Computed values

an adlayer of atomic F on Al/Cu-terminated θ-CuAl2(101), 1.41 nm² cell by optB88-vdW//rev-vdW-DF2 (remark: not checked against measurements; the surface itself rearranges; at best metastable in rev-vdW-DF2; may be far too high, as forms that rebuild the surface were set aside) => mean energy of formation per adsorbate from F₂(g) at 12.8 per nm² -4.36 eV
an adlayer of NH on Ir(100), 1.19 nm² cell by optB88-vdW//rev-vdW-DF2 (remark: the surface itself rearranges; lies above a mixture of thinner and denser layers in rev-vdW-DF2) => E_f per adsorbate at 9.2 nm⁻² (average, referenced to NH₃(g) and H₂(g)) 0.16 eV